First-principles data

With LAK on r2SCAN geometries, we obtain for an In atom (bonded to 6 O at 2.09 to 2.31 Å) in non-crystalline In-Ga oxide of metal composition In:Ga = 2:1 (defect-free, melt-quenched sample 3) (remark: such values missed their lab check, which had only other elements; a learned potential made the glass) a quadrupole coupling C_Q of ¹¹⁵In of -118 MHz.

Calculations on an In atom (bonded to 6 O; 3.99 Å from the defect) at an O vacancy holding one H (charge -1; as H on metal; the missing O was bonded to 3 In and 1 Zn; nearest metals In at 1.8 Å, In at 2.3 Å, Zn at 2.7 Å, In at 3.7 Å and In at 3.8 Å) in non-crystalline In-Zn oxide of metal composition In:Zn = 2:1 with HSE06 on r2SCAN geometries (remark: such values missed their lab check, which had only other elements; a learned potential made the glass; it may ionize in a larger cell; metals trap two of the electrons, and in HSE06 such forms are almost never as stable as charge +1) yield a quadrupole coupling C_Q of ¹¹⁵In of 207 MHz.

With LAK on r2SCAN geometries, we obtain for an In atom (bonded to 5 O at 2.06 to 2.27 Å) in amorphous mixed oxide of indium, gallium and zinc in the atomic proportions 2:3:1 (defect-free, melt-quenched sample 6) (remark: such values missed their lab check, which had only other elements; a learned potential made the glass) a quadrupole coupling C_Q of ¹¹⁵In of -221 MHz.

With r2SCAN, we obtain for an In atom (bonded to 4 O and 1 H; to 4 O without the defect; 1.76 Å from the defect) at interstitial H (charge -1; as H on metal; nearest metals Zn at 1.7 Å, In at 1.8 Å, Zn at 2.8 Å, Ga at 3.1 Å and In at 3.2 Å) in amorphous mixed oxide of indium, gallium and zinc in the atomic proportions 3:1:1 (remark: such values missed their lab check, which had only other elements; a learned potential made the glass; usually not the lowest form at this charge) a quadrupole coupling C_Q of ¹¹⁵In of -374 MHz and a field-gradient asymmetry η of 0.46.